DFT results

At the r²SCAN with HSE06 band edges level, Pb on SiGe(001) shows an electron barrier of 0.867 eV and a hole barrier of 0.168 eV.

According to r²SCAN with HSE06 band edges, HfB2 on ZnS(110) (remark: this method failed a lab check: a barrier's change between two contacts on one III–V crystal; this method failed a lab check: a barrier's change between two nitrides or other such compounds on Si or Ge) has an electron barrier of 1.26 eV and a hole barrier of 2.10 eV.

According to r²SCAN+rVV10 with HSE06 band edges, P-3c1 Mg4Nb2O9(0001) covered by Im-3m Mo(111) (remark: this method failed a lab check: a barrier's change between two metals on one substrate) has an electron barrier of 0.806 eV and a hole barrier of 4.44 eV.

According to r²SCAN with HSE06 band edges, a film of TiN on GaP(100) (remark: this method failed a lab check: a barrier's change between two contacts on one III–V crystal; this method failed a lab check: a barrier's change between two nitrides or other such compounds on Si or Ge) has an electron barrier of 1.14 eV and a hole barrier of 1.09 eV.

According to r²SCAN+rVV10 with HSE06 band edges, P-3m1 MgBr2(0001) covered by P-3m1 PtSe2(0001) (remark: this method failed a lab check: a barrier's change between two metals on one substrate) has an electron barrier of 2.33 eV and a hole barrier of 3.13 eV.

According to r²SCAN+rVV10 with HSE06 band edges, F-43m GaAs(111)B covered by P6_3/mmc Ti2AlC(0001) (remark: this method failed a lab check: a barrier's change between two metals on one substrate) has an electron barrier of 0.772 eV and a hole barrier of 0.533 eV.

According to r²SCAN+rVV10 with HSE06 band edges, Fm-3m CaO(100) covered by Fm-3m YSb(100) (remark: this method failed a lab check: a barrier's change between two metals on one substrate) has an electron barrier of 2.27 eV and a hole barrier of 3.04 eV.

According to r²SCAN with HSE06 band edges, TaSi2 on CdSe(10-10) (remark: this method failed a lab check: a barrier's change between two contacts on one III–V crystal; this method failed a lab check: a barrier's change between two nitrides or other such compounds on Si or Ge) has an electron barrier of 0.0208 eV and a hole barrier of 1.39 eV.

At the r²SCAN+rVV10 with HSE06 band edges level, P6_3/mmc BN(0001) covered by P6_3/mmc Ti(0001) (remark: this method failed a lab check: a barrier's change between two metals on one substrate) shows an electron barrier of 2.01 eV and a hole barrier of 3.51 eV.

According to r²SCAN with HSE06 band edges, a film of Ir on BeTe(110) (remark: this method failed a lab check: a barrier's change between two contacts on one III–V crystal; this method failed a lab check: a barrier's change between two nitrides or other such compounds on Si or Ge) has an electron barrier of 1.44 eV and a hole barrier of 0.973 eV.

According to r²SCAN with hybrid band edges, the a-BaO/GaN heterojunction (remark: a learned potential made the glass; this method failed a lab check: barrier for electrons) has an electron barrier of 0.654 eV.

At the r²SCAN+rVV10 with HSE06 band edges level, P4_2/mnm GeO2(100) covered by Fm-3m Ag(100) (remark: this method failed a lab check: a barrier's change between two metals on one substrate) shows an electron barrier of -0.367 eV and a hole barrier of 4.12 eV.

According to r²SCAN+rVV10 with HSE06 band edges, LiF(001) covered by TiN(001) has an electron barrier of 4.40 eV.

At the r²SCAN+rVV10 with HSE06 band edges level, Fm-3m Cs2PbCl6(111) covered by P2_1/m MoTe2(001) (remark: this method failed a lab check: a barrier's change between two metals on one substrate) shows an electron barrier of 0.150 eV and a hole barrier of 2.27 eV.

At the r²SCAN+rVV10 with HSE06 band edges level, 1L-GeS on a VN(100) electrode (remark: this method failed a lab check: a barrier's change between two contacts, against spectra) shows an electron barrier of 0.412 eV and a hole barrier of 1.99 eV.

According to r²SCAN with HSE06 band edges, a film of PdSi on InAs(100) (remark: this method failed a lab check: a barrier's change between two contacts on one III–V crystal; this method failed a lab check: a barrier's change between two nitrides or other such compounds on Si or Ge) has an electron barrier of -0.386 eV and a hole barrier of 0.635 eV.

At the r²SCAN+rVV10 with HSE06 band edges level, F-43m BAs(100) covered by I4/mmm In(110), fit 4 (remark: this method failed a lab check: a barrier's change between two metals on one substrate) shows an electron barrier of 1.53 eV and a hole barrier of 0.223 eV.

According to r²SCAN+rVV10 with HSE06 band edges, I4_1/a SrWO4(101) covered by P4_2/mnm RuO2(101) (remark: this method failed a lab check: a barrier's change between two metals on one substrate) has an electron barrier of 2.96 eV and a hole barrier of 2.99 eV.

At the r²SCAN+rVV10 with HSE06 band edges level, I41/amd Mo2N(001) on Ia-3 Sc2O3(100) (remark: this method failed a lab check: a barrier's change between two metals on one substrate) shows an electron barrier of 1.63 eV and a hole barrier of 4.06 eV.

According to r²SCAN+rVV10 with HSE06 band edges, F-43m GaSb(100) covered by Fm-3m NdSe(100), fit 2 (remark: this method failed a lab check: a barrier's change between two metals on one substrate; 4f levels left out) has an electron barrier of 0.200 eV and a hole barrier of 0.414 eV.

According to r²SCAN+rVV10 with HSE06 band edges, 1L-PdSe2 on an Au(111) electrode (remark: this method failed a lab check: a barrier's change between two contacts, against spectra) has an electron barrier of 0.869 eV and a hole barrier of 1.38 eV.

According to r²SCAN+rVV10 with HSE06 band edges, Fm-3m Co2FeAl(110) on Pnma SrZrO3(001), fit 2 (remark: this method failed a lab check: a barrier's change between two metals on one substrate) has an electron barrier of 1.17 eV and a hole barrier of 4.14 eV.

According to r²SCAN+rVV10 with HSE06 band edges, Fm-3m CaS(100) covered by Im-3m V(100) (remark: this method failed a lab check: a barrier's change between two metals on one substrate) has an electron barrier of 0.272 eV and a hole barrier of 3.12 eV.

According to r²SCAN with hybrid band edges, amorphous Al1O0.6N0.6 on 4H-SiC (remark: a learned potential made the glass; this method failed a lab check: barrier for electrons) has an electron barrier of 0.340 eV.